{"formula": "CaIrRh", "sg": "Imma, No. 74", "xc": "MS-B86bl", "DOS within ~0.2 eV of E_F [states/eV per atom]": 0.948}
{"formula": "GaAlSSe2", "sg": "Cc, No. 9", "xc": "DFT-HSE06", "distance from aluminum to the closest atom in its first coordination shell [Å]": 2.192, "largest Al–ligand distance in the first coordination shell [Å]": 2.437}
{"formula": "Lu2BiAsO8", "sg": "C2, No. 5", "case": "lattice parameters set to Lu2BiSbO8 values", "xc": "DFT-r2SCAN", "low-frequency dielectric constant": 16.4}
{"formula": "CaMg2Ga2", "sg": "I4/mmm, No. 139", "xc": "DFT-PBEsol", "frequency of the lowest Γ-point optical mode (negative values denote imaginary frequencies) [cm^-1]": 97.29}
{"formula": "TlPbI3", "sg": "I4/mcm, No. 140", "xc": "DFT-HSE06", "remark": "without LO-TO splitting", "maximum zone-center phonon frequency (no LO-TO splitting) [cm^-1]": 118}
{"formula": "CsRbH4N2", "sg": "Pm, No. 6", "case": "under biaxial strain of -1.5% in the (001) plane", "xc": "DD-r2SCANH", "computed E_g (direct) [eV]": 5.231}
{"formula": "KLi2SbSe4", "sg": "I-42m, No. 121", "xc": "PET-OMat-S (machine-learned potential)", "B_0 [GPa]": 20}
{"formula": "Cd3HgSe2STe", "sg": "Cm, No. 8", "xc": "DFT-PBEsol", "polycrystalline shear modulus in the Voigt-Reuss-Hill approximation [GPa]": 14.34, "modulus of elasticity (Hill average) [GPa]": 39.21, "largest normal-mode wavenumber at the simulation cell's Brillouin-zone center [cm^-1]": 252.4, "ΔE_mix vs. Cm Cd3HgSe3Te and Cm Cd3HgS3Te [meV atom⁻¹]": 0.665, "Poisson's ratio (Hill)": 0.367, "longitudinal wave speed c_L in a polycrystal [km/s]": 3.328}
{"formula": "Pb3SnO6", "sg": "R-3, No. 148", "xc": "DFT-PBEsol", "average electron effective mass [mₑ]": 1.81}
{"formula": "RbCdBiBr3Cl3", "sg": "P1, No. 1", "xc": "PET-OMAD-S (machine-learned potential)", "formation enthalpy [eV/atom]": -1.22}
{"formula": "Na2ZrSe3", "sg": "C2/m, No. 12", "xc": "LAK", "computed bandgap energy [eV]": 1.86}
{"formula": "B7P3As2Sb2", "sg": "R3m, No. 160", "xc": "PET-OMat-S (machine-learned potential)", "polycrystalline shear modulus in the Voigt-Reuss-Hill approximation [GPa]": 109.1, "modulus of elasticity (Hill average) [GPa]": 254.7, "elastic stiffness constant C11 [GPa]": 276.8, "elastic stiffness constant C12 [GPa]": 55.70, "elastic stiffness constant C13 [GPa]": 43.12, "elastic stiffness constant C33 [GPa]": 309.0}